Calculations on Hf3GaC (space group No. 63) with r2SCAN yield a Δa/a (%) per 1% ΔV/V of 0.29, a relative change in lattice constant b (%) for a volume expansion of 1% of 0.43 and a linear strain along c (%) per 1% increase in volume of 0.29.

Calculations on Ca3CoNb2O9 (space group No. 14) with r²SCAN+U and HSE06 yield a largest ωLO among the polar modes of 798 cm⁻¹.

Calculations on tin monosulfide (space group No. 36) with r²SCAN and r²SCAN+rVV10 yield a static dielectric constant κ of 29. In the lab, SnS (orthorhombic, distorted NaCl, Pnma) shows a static permittivity of 32.

Calculations on free carriers (electrons) in ordered In0.5Al0.5O (space group No. 166) with HSE06 + spin-orbit coupling yield a 300 K Seebeck coefficient when doped to 1e+18 carriers per cubic centimeter of -469 uV/K, a 300 K Seebeck coefficient when doped to 1e+19 carriers per cubic centimeter of -277 uV/K, a 300 K Seebeck coefficient when doped to 1e+20 carriers per cubic centimeter of -114 uV/K and a 300 K Seebeck coefficient when doped to 1e+21 carriers per cubic centimeter of -34 uV/K.

Calculations on hollandite BaRu6O12 (space group No. 85) (evaluated at temperature T = 600 K) with r2SCAN yield an upper cut-off frequency enclosing 50% of the integrated spectral thermal conductivity κ(ω) for 100 nm grains of 66 cm⁻¹ and an upper cut-off frequency enclosing 90% of the integrated spectral thermal conductivity κ(ω) for 100 nm grains of 233 cm⁻¹.

Calculations on zinc tin arsenide (space group No. 115) with r²SCAN + spin-orbit coupling (remark: The undoped crystal's own electrons and holes change the coefficient by 10 μV/K or more up to 10¹⁸ per cm³ at 300 K, up to 10¹⁹ at 600 K and up to 10²⁰ at 900 K, and the second set's often at heavier doping and lower temperature too. Those values, of which some even have their sign reversed, hang on the gap, and on giving electrons and holes the same relaxation time. r2SCAN usually makes a gap too narrow. HSE06 gives these bands a gap of 0.42 eV) yield an intrinsic Seebeck coefficient at 300 K with DOS scattering of -150 uV/K, an intrinsic Seebeck coefficient at 600 K with DOS scattering of -75 uV/K and an intrinsic Seebeck coefficient at 900 K with DOS scattering of -57 uV/K.

Calculations on Li3GdP2 (space group No. 164) (evaluated at temperature T = 300 K) with r2SCAN yield a cubic force at classical thermal amplitudes (% of harmonic) of 19, a percent 4-phonon contribution to τ⁻¹ of heat-carrying phonons of 9 and a percentage contribution of tunneling to thermal conductivity of 7.

With r²SCAN + spin-orbit coupling, we obtain for Hf2TiS6 (space group No. 12) (remark: The undoped crystal's own electrons and holes change the coefficient by 10 μV/K or more up to 10¹⁸ per cm³ at 600 K and up to 10¹⁹ at 900 K, and the second set's often at heavier doping and lower temperature too. Those values hang on the gap, and on giving electrons and holes the same relaxation time. r2SCAN usually makes a gap too narrow. HSE06 gives these bands a gap of 1.28 eV) a σ/τ (undoped, 600 K) of 0.018 ×10¹⁸ per Ω m s and a σ/τ (undoped, 900 K) of 0.30 ×10¹⁸ per Ω m s.

With r2SCAN, we obtain for KBS4O12Cl4 (space group No. 9) a powder SHG coefficient of 0.22 pm/V, a max. d_SHG (all polarizations parallel) of 0.35 pm/V and a Miller's delta of 0.127 pm/V.

With r2SCAN, we obtain for Ba2Ga7Sn (space group P-4m2) a ħω_ph at 50% of cumulative ρ(77 K) of 9.8 meV.

Calculations on valence-band holes in zircon thorium germanate with HSE06 + spin-orbit coupling yield a 900 K Seebeck coefficient when doped to 1e+18 carriers per cubic centimeter of 814 uV/K, a 900 K Seebeck coefficient when doped to 1e+19 carriers per cubic centimeter of 615 uV/K, a 900 K Seebeck coefficient when doped to 1e+20 carriers per cubic centimeter of 417 uV/K and a 900 K Seebeck coefficient when doped to 1e+21 carriers per cubic centimeter of 217 uV/K.

Calculations on valence-band holes in BaMgZn2F8 (space group No. 2) with HSE06 + spin-orbit coupling yield a 300 K Seebeck coefficient when doped to 1e+18 carriers per cubic centimeter of 722 uV/K, a 300 K Seebeck coefficient when doped to 1e+19 carriers per cubic centimeter of 524 uV/K, a 300 K Seebeck coefficient when doped to 1e+20 carriers per cubic centimeter of 329 uV/K and a 300 K Seebeck coefficient when doped to 1e+21 carriers per cubic centimeter of 156 uV/K.

Calculations on free carriers (electrons) in strontium selenite (space group No. 11) with r²SCAN + spin-orbit coupling yield a 600 K Seebeck coefficient when doped to 1e+18 carriers per cubic centimeter of -724 uV/K, a 600 K Seebeck coefficient when doped to 1e+19 carriers per cubic centimeter of -526 uV/K, a 600 K Seebeck coefficient when doped to 1e+20 carriers per cubic centimeter of -330 uV/K and a 600 K Seebeck coefficient when doped to 1e+21 carriers per cubic centimeter of -148 uV/K.

Calculations on Ba2CuO2F (space group No. 166) with r2SCAN yield a cV(298 K) of 0.342 J/g·K.

With r²SCAN+rVV10, we obtain for K3BS3 (space group No. 14) (evaluated at temperature T = 300 K) a Λ_median of heat-carrying phonons of 5.0 nm, a median vg of heat-carrying phonons of 2.1 km/s and a κ-weighted median phonon relaxation time of 2.3 ps.

With r²SCAN+U and HSE06, we obtain for TiV3O8 (space group No. 9) a centre of the most intense infrared absorption band of 520 cm⁻¹, an intensity of the strongest IR band of 3504 km/mol, a total infrared intensity of 19227 km/mol and a largest ωLO among the polar modes of 981 cm⁻¹.